DFT results

Ce-doped polar orthorhombic HfO2 (Pca2₁) with Ce on 12.5% of cation sites, (001) layer biaxially strained by +2%, one Hf28Ce4O64 quasirandom cell, no configurational averaging
functional: r2SCAN+rVV10
ρ: 9.736 g/cm³
effective polar-mode frequency: 272 cm^-1

the reaction SiF(CH3)3* → Si(CH3)3* + F* on Mo(110)
functional: optB88-vdW//rev-vdW-DF2
remark: not checked against measurements
ΔE of reaction with adsorbates at infinite separation: -0.40 eV

gas-phase oxidative-addition pathway from IrCl(CO)2 + NH3 to IrH(NH2)Cl(CO)2
functional: PW6B95-D3(BJ)//ωB97X-D3(BJ)
remark: the same calculation in ωB97M-V missed its lab check on activation energies
enthalpy of the singlet transition state relative to the separated reactants at 298 K: 17.8 kJ/mol

ruthenium metal in P63/mmc, unsupported 0.43-nm-thick nanosheet with (0001) faces, made, 2-layer slab
functional: PBEsol on rescaled r2SCAN geometries
remark: this method missed its lab check on elements' work functions
work function: 5.16 eV

aqueous conversion of [Sn(C3H4N2)(OH)(H2O)]⁺ (distorted trigonal pyramidal, singlet, ligand bound by 1 ring N, protonated at ring N) to [Sn(C3H4N2)(OH)(H2O)2]⁺ (seesaw, singlet, ligand bound by 1 ring N, protonated at ring N), balanced by liquid water; ligand, in any protonation state: imidazole
functional: ωB97M-V/SMD//B3LYP-D4 with no outer waters
remark: not checked against measurements
ΔG° at 25 °C: 1.1 kJ/mol

low-k organosilicate glass (SiCOH) with a 2:3 CH3:Si ratio (Si27C18O45H54 supercell), reaction Si-O + HBr → Si-Br + H-O of one molecule with one Si-O bond, one bond selected for low ETS, r = 1.65 Å, θ(Si–O–Si) = 127°, nearest neighbors of attacked Si: 3 O and 1 C, of leaving O: 2 Si
functional: PBE0-D3(BJ) on r2SCAN+rVV10 geometries
remark: not checked against measurements; the glass is a bond-switching model
pre-reaction complex (PRC) formation energy from the free gas molecule and the empty glass host: -0.14 eV

monoclinic hafnium dioxide, O_i, spin-polarized, total moment 0 μB at charge state +2 and 1 μB at charge state +1
functional: r²SCAN
remark: one charge would lose its carrier to a band; the host also self-traps holes; such barriers missed their lab check, and real ones can be far lower
classical thermal barrier for hole capture from the 1D configuration-coordinate model, starting charge state +1: 0.37 eV

Ge(001)-(2×1) with no spectator adsorbates around the reaction site, reaction Br* + H* → HBr(g) (recombinative desorption) at the two atoms of one dimer (Ge-Br and Ge-H), cell cross-section 2.56 nm² parallel to the surface
functional: rev-vdW-DF2//r2SCAN+rVV10
remark: r2SCAN+rVV10 missed its lab check on barriers; no saddle was found
activation barrier: 1.74 eV

gas-phase dissociative electron attachment e⁻ + Hf(OMe)4(AsH3) → Hf(OMe)4⁻ + AsH3
functional: ωB97M-V//ωB97X-D3(BJ)
remark: not checked against measurements
0 K thermochemical limit for the reaction: 0.84 eV

gas-phase dissociative ionization e⁻ + TaF5(PMe3) → TaF5 + PMe3⁺ + 2 e⁻
functional: ωB97M-V//ωB97X-D3(BJ)
remark: not checked against measurements
0 K thermochemical limit for the reaction: 9.05 eV

product complex (PC) for the ligand exchange Co(CH2CHCH2)(CO)3(g) + BH3(g) → CoH(CO)3(g) + BH2CH2CHCH2(g), singlet spin state
functional: ωB97X-D3(BJ)
B-C bond distance (bond that forms during the reaction): 1.61 Å
MBO of the B–C bond that forms in the reaction: 1.01

gas-phase ion-pair formation e⁻ + BMe2(NH3) → BMe2⁻ + NH3⁺ + e⁻
functional: r2SCAN-D4//ωB97X-D3(BJ)
remark: not checked against measurements
0 K thermochemical limit for the reaction: 10.93 eV

gas-phase reaction e + Ni(C2H4)(CO)2 → C2H4⁺ + Ni(CO)2 + 2e
functional: r2SCAN-D4//ωB97X-D3(BJ)
remark: not checked against measurements
0 K thermochemical limit for the reaction: 11.81 eV

a-Si3N4 with 4.3 NH2/nm² and 4.3 NH/nm², MoCl5 adsorbed on a full inhibitor layer of pinacolborane (bound by HBpin + H* → BC6H12O2* + H2; 1.7 per nm²), 1.16 nm² surface unit cell, gas-phase pressure of 10 Pa
functional: transition-state theory on rev-vdW-DF2//r2SCAN+rVV10
remark: not checked against measurements; one patch of a glass that a learned potential made; the slab has a lower form; with estimated vibrations
log10 θ_mol,eq (fractional, non-reactive) at 400 °C: -7.8

polar orthorhombic (Pca2_1) ZrO2, Gd on 12.5% of cation sites, Ti on 6.25% of cation sites, compensating O vacancies on 3.12% of O sites, stress-free, single Zr26Gd4Ti2O62 special quasirandom structure, collective polarization reversal through the Pbcm intermediate with oxygen crossing the cation planes
functional: HSE06 on r2SCAN+rVV10 geometries
remark: not checked against measurements; the polar phase is strongly distorted
ΔEsw (switching barrier): 143.4 meV per formula unit

amorphous gallium-zinc oxide (2:1 Ga:Zn), O atom (neighbours Ga at 1.84 Å (which has 4 O), Ga at 1.87 Å (4 O), Ga at 2.13 Å (4 O); 4.8 Å from the defect) at an O vacancy holding one H (charge 0; as H on metal; the missing O was bonded to 3 Ga; nearest metals Ga at 1.5 Å, Ga at 2.0 Å, Ga at 2.7 Å, Zn at 2.8 Å and Zn at 3.4 Å)
functional: LAK on r2SCAN geometries
remark: not checked against measurements; a learned potential made the glass; this form is never the stable one in HSE06
isotropic ¹⁷O hyperfine constant a_iso: -155 MHz
¹⁷O HFC tensor principal value of least magnitude: -144 MHz
¹⁷O hyperfine principal value (intermediate in magnitude): -144 MHz
principal ¹⁷O HFCC (largest in magnitude): -179 MHz

isolated neutral Au–Pb diatomic system, lowest-lying state found, unrestricted orbitals
functional: scalar-relativistic r2SCAN
N↑ − N↓ at 0.45 Å separation: 1
N↑ − N↓ at 0.5 Å separation: 1
N↑ − N↓ at 0.6 Å separation: 3
N↑ − N↓ at 0.7 Å separation: 1
N↑ − N↓ at 0.8 Å separation: 1
N↑ − N↓ at 0.9 Å separation: 1

theta-copper dialuminide in I4/mcm
functional: r²SCAN
remark: not checked against measurements
a-axis ρ₀λ figure of merit in the constant-mean-free-path approximation: 8.41 ×10⁻¹⁶ Ω m²
(ρ₀λ)_c, constant mean free path: 6.84 ×10⁻¹⁶ Ω m²
direction-averaged ρ₀λ product (constant mean free path approximation): 7.81 ×10⁻¹⁶ Ω m²

InGaZnO4 in a low-density amorphous state at 4.75 g/cm³, In atom (bonded to 5 O at 2.07 to 2.37 Å), pristine, quenched model 5
functional: r²SCAN
remark: such values missed their lab check, which had only other elements; a learned potential made the glass
¹¹⁵In quadrupolar coupling constant C_Q: 253 MHz
asymmetry parameter η of the electric field gradient tensor: 0.62

Co3ZrB2 in P6/mmm, after r2SCAN structural relaxation
functional: r²SCAN
remark: the lattice has imaginary phonons at 295 K in one or more functionals
a-axis ρ₀λ figure of merit in the constant-mean-free-path approximation: 22.8 ×10⁻¹⁶ Ω m²
(ρ₀λ)_c, constant mean free path: 5.03 ×10⁻¹⁶ Ω m²
resistivity times electron mean free path (same λ for all states, from the directional mean of the conductivity): 10.5 ×10⁻¹⁶ Ω m²

isolated neutral Cr–Rb diatomic system, lowest-energy electronic solution found, vs. two non-interacting atoms
functional: scalar-relativistic CCSD(T)
remark: not checked against measurements
interatomic potential at 0.8 Å: 312.9 eV
interatomic potential at 0.9 Å: 193.3 eV
interatomic potential at 1.1 Å: 80.83 eV
interatomic potential at 1.2 Å: 53.73 eV
interatomic potential at 1.3 Å: 36.42 eV
interatomic potential at 1.4 Å: 25.17 eV

gaseous GeCl2(NH3), name: amminedichlorogermanium
functional: PBE0-D3(BJ)//ωB97X-D3(BJ)
remark: not checked against measurements
IE_v: 9.14 eV
first adiabatic ionization energy: 8.54 eV
adiabatic electron affinity (anion is a weakly bound complex of fragments): 0.87 eV
VDE of the anion (dissociated into weakly bound fragments): 1.94 eV

gaseous AlCp, name: (cyclopentadienyl)aluminium
functional: r2SCAN-D4//ωB97X-D3(BJ)
remark: not checked against measurements
IE_v: 7.74 eV
first adiabatic ionization energy: 7.34 eV

solution equilibrium [WO4]^2- + C6H6O2 <=> [WO3(C6H4O2)(H2O)]^2- with water as the solvent, ligand, in any protonation state: catecholate
functional: ωB97M-V/C-PCM//B3LYP-D4 with no outer waters
remark: not checked against measurements, and ωB97M-V/SMD's mean absolute error on binding constants is 8.1 log units
logarithm of the equilibrium constant (log_10 K) at 25 °C: 3.5

Cu2O(100) model of the Cu native oxide, with 5.6 bridging OH sites per nm², MoCl5 adsorbed on a full inhibitor layer of ethanol (bound by EtOH + OH* → C2H5O* + H2O; 5.6 per nm²), cell footprint 1.43 nm²
functional: r2SCAN+rVV10
remark: not checked against measurements; the adsorbed precursor is ionized, so this holds only at about one per cell
non-dissociative adsorption energy (negative if bound): -1.11 eV

amorphous gallium-zinc oxide (1:1 Ga:Zn), Zn atom (neighbours O at 1.91, 1.94, 2.00 and 2.13 Å; nearest metal Zn at 2.77 Å; 5.2 Å from the defect) at an O vacancy (charge +1; the missing O was bonded to 1 Ga and 3 Zn; nearest metals Ga at 1.9 Å, Zn at 2.5 Å, Zn at 2.6 Å, Zn at 2.7 Å and Ga at 3.6 Å)
functional: HSE06 on r2SCAN geometries
remark: not checked against measurements; a learned potential made the glass; the isotropic part lacks core polarization; this form is never the stable one in HSE06
⁶⁷Zn Fermi contact coupling constant: 7.9 MHz
principal value of A(⁶⁷Zn) with the smallest magnitude: 7.2 MHz
intermediate-magnitude principal value of the ⁶⁷Zn hyperfine tensor: 7.4 MHz
principal ⁶⁷Zn hyperfine coupling constant of largest magnitude: 9.1 MHz

Ca,W-codoped polar orthorhombic Hf0.5Zr0.5O2 (Pca2₁) with 6.25% Ca and 6.25% W on the cation sites, σ = 0, Hf14Zr14Ca2W2O64 SQS (one configuration), monodomain, direction 1 = longest axis, direction 3 = +P defined from the fluorite structure
functional: r²SCAN
remark: not checked against measurements
piezoelectric modulus e33: -1.54 C/m²
piezoelectric modulus e31: -2.43 C/m²
piezoelectric modulus e32: -1.77 C/m²
piezoelectric modulus e15: -0.36 C/m²
piezoelectric modulus e24: 0.67 C/m²

zinc-blende GeSi in F-43m, interstitial Na
functional: r²SCAN
Bader charge on Na for defect charge state q = +1: 0.78 e

(10-14) facet of CoCl2, reaction Co(THF)* + THF(g) → Co(THF)2* at a top Co atom (originally bonded to 5 Cl), simulation cell with a 1.49 nm² cross-section parallel to the surface
functional: r2SCAN+rVV10
remark: not checked against measurements
ligand uptake energy (negative = exothermic): -0.40 eV

gas-phase ion-pair formation e⁻ + AlMe(nBu) → Al(nBu)⁺ + CH3⁻ + e⁻
functional: PBE0-D3(BJ)//ωB97X-D3(BJ)
remark: not checked against measurements
0 K thermochemical limit for the reaction: 9.10 eV

Hacac adsorbed on Si-terminated IrSi(011) (axes b < a < c), Hacac: acetylacetone (enol)
functional: detailed balance with unit sticking on rev-vdW-DF2
remark: this method missed its lab check on binding energies
log10(k_des/s⁻¹) at 200 °C: 1.4
log10(k_des/s⁻¹) at 300 °C: 4.5
log10(k_des/s⁻¹) at 400 °C: 6.6

amorphous In-Ga oxide (In:Ga = 2:1), In atom (with a share of the trapped electrons; neighbours O at 2.14, 2.18, 2.32, 2.33 and 2.36 Å; nearest metal Ga at 2.64 Å; 5.54 Å from the defect) at an O vacancy holding one H (charge -1; as H on metal; the missing O was bonded to 2 In and 1 Ga; nearest metals In at 1.8 Å, In at 2.2 Å, Ga at 2.9 Å, Ga at 3.2 Å and Ga at 3.2 Å)
functional: r²SCAN
remark: such values missed their lab check, which had only other elements; a learned potential made the glass; it may ionize in a larger cell; metals trap two of the electrons, and in HSE06 such forms are almost never as stable as charge +1
¹¹⁵In quadrupolar coupling constant C_Q: -314 MHz
asymmetry parameter η of the electric field gradient tensor: 0.35